Simulation summary

At the r2SCAN+rVV10 level, Rb4AuOBr (I4mm) shows a ΔHf of -1.1 eV per atom. According to r2SCAN+rVV10, Pd2AuF11 (Ibam) has a ΔHf of -1.2 eV per atom. According to DFT-r2SCAN, hexagonal TiZrAsP (P63mc, #186) has a ΔHf of -1.4 eV per atom. According to DFT-r2SCAN, orthorhombic RhIr5 intermetallic (Cmmm, #65) has a ΔHf of 0.0 eV per atom. At the DFT-r2SCAN level, hexagonal LaPt4Ga intermetallic (P-6m2, #187) shows a ΔHf of -0.9 eV per atom. According to r2SCAN+rVV10, InAlSb2 (I-42d) has a ΔHf of -0.2 eV per atom. According to r2SCAN+rVV10, rhombohedral cesium plutonium bromide (CsPuBr6) (R-3m, #166) has a ΔHf of -1.5 eV per atom. According to r2SCAN+rVV10, triclinic C8H24N6NiO4 (P-1, #2) has a ΔHf of -0.3 eV per atom.